DFT results

At the ωB97X-D3(BJ) level, gaseous CHBrI (name: bromoiodomethyl radical) shows a Br Hirshfeld spin population of 0.16 and an I Hirshfeld spin population of 0.15. At the ωB97X-D3(BJ) level, gaseous SiH2BrI⁻ (doublet, anion of: bromoiodosilane) shows a Br Hirshfeld spin population of 0.17 and an I Hirshfeld spin population of 0.22. According to ωB97X-D3(BJ), gaseous SiClBrI2⁻ (doublet, anion of: bromochlorodiiodosilane) has a Br Hirshfeld spin population of 0.05 and a Hirshfeld spin population per I atom of 0.28.